Within r²SCAN+rVV10, ThZrBi in I4/mmm is found to have an atomic volume of 28 A^3/atom.